Computed values

Task: estimate the rev-vdW-DF2//r²SCAN+rVV10 result for the etch step (*N)2SiF2 + PF3(g) → (*N)SiF3 + *N(PF2) (PF3 breaking the Si-N back bond; once the site has reacted with 1 HF; the site also has a dative bond to *NH2) on β-Si3N4(0001) with 6.0 NH2 and 6.0 NH per nm² (1.50 nm² cell) (remark: r2SCAN+rVV10 missed its lab check on barriers; other bonds change too).
Answer: barrier height ΔE‡ above the adsorbed pre-reaction complex 2.19 eV, energy of the transition state with respect to the infinitely separated reactants 1.80 eV and reverse barrier from an intermediate 1.35 eV

Q: What does r²SCAN on r²SCAN+rVV10 geometries give for an O atom (bonded to H and O, and to Hf of the surface) of intact adsorbed H2O2 on clean (001)-oriented monoclinic HfO2 surface (coverage 0.95 per nm²) (remark: the surface is metastable, as it has a lower form; at best metastable, as a reacted form is lower; a bond of the surface opens)?
A: The initial-state Bader charge of O (no core hole) is -0.79 e.

Task: estimate the HSE06 on r²SCAN geometries result for an In atom (bonded to 6 O; 3.90 Å from the defect) at interstitial H (charge +1; as a hydroxyl; nearest metals In at 2.7 Å, Zn at 2.9 Å, In at 3.0 Å, Zn at 3.0 Å and In at 3.0 Å) in amorphous In-Ga-Zn oxide (In:Ga:Zn = 2:2:1) (remark: such values missed their lab check, which had only other elements; a learned potential made the glass; includes a lasting rearrangement of the glass; the sign means little, as η is near 1).
Answer: ¹¹⁵In quadrupolar coupling constant C_Q 223 MHz

Q: What does HISS give for Ta_Hf near the a-HfO2/a-SiO2 interface (0.1 Å into the amorphous HfO2 from interface 2, at a site bonded to 7 O) (remark: one site in one model; a metastable level in HSE06; includes a wider rearrangement of the stack; the same calculation in HSE06 missed its lab check)?
A: The +1/0 CTL referenced to the VBM of amorphous HfO2 is 4.82 eV and the 0/-1 CTL referenced to the VBM of amorphous HfO2 is 4.81 eV.

Task: estimate the r²SCAN+rVV10//rev-vdW-DF2 result for the reaction Al(dmap)Cl* → AlCl* + dmap* on Al-terminated Ni2Al3(10-11) (dmap: 1-dimethylamino-2-propoxide) (remark: this method puts whole depositions too far uphill).
Answer: energy of reaction with all species adsorbed separately 0.01 eV

Task: estimate the r²SCAN+rVV10 result for a loss peak (mostly the O-H stretch of hydrogen-bonded OH bonded to Si) in the infrared difference spectrum (after less before, reacting groups only, field normal to the surface, 20 cm-1 line width) of the step O-H* + HfCl4 → O-HfCl3* + HCl on α-quartz SiO2(10-10) with 7.6 vicinal SiOH/nm² (1.3 nm² cell) (remark: not checked against measurements; the product may have lower forms).
Answer: IR intensity loss per cell (equivalent single line of the same peak height) 1.6 km/mol

Task: estimate the r2SCAN meta-GGA result for an O atom (bonded to 4 In; 3.54 Å from the defect) at an O vacancy (charge 0; the missing O was bonded to 3 In; nearest metals In at 1.8 Å, In at 1.9 Å, In at 2.4 Å, Zn at 3.0 Å and In at 3.8 Å) in a-In-Zn-O (cation ratio In:Zn = 5:1) (remark: not checked against measurements; a learned potential made the glass; with the core hole its sign may differ).
Answer: initial-state chemical shift of the O 1s binding energy from its mean in the defect-free film 0.16 eV and O 1s binding energy shift without final-state effects, relative to the same atom in the absence of the defect 0.13 eV

Task: estimate the transition-state theory on RPBE with r²SCAN+rVV10's prefactor result for a single Cr adatom on Ag(100) (remark: the same calculation in r2SCAN+rVV10 missed its lab check on barriers; the prefactor is assumed, and may be tenfold off).
Answer: exchange rate per path with a surface atom at 25 °C 250000 s⁻¹, exchange rate per path with a surface atom at 100 °C 6.8e+06 s⁻¹, exchange rate per path with a surface atom at 250 °C 2.9e+08 s⁻¹ and exchange rate per path with a surface atom at 400 °C 2.4e+09 s⁻¹